Task: estimate the SevenNet-0 (machine-learned potential) result for L12 NiPt3 (space group Pm-3m) (remark: not the ground state).
Answer: mixing enthalpy (reference states: Ni and Pt, both in space group Fm-3m) -61.17 meV atom⁻¹

Q: What does PET-OMat-S (machine-learned potential) give for L10 NiPt (remark: doubtful: the cell and its end members may not have kept one structure)?
A: The mixing enthalpy (reference states: Ni and Pt, both in space group Fm-3m) is -98.03 meV atom⁻¹.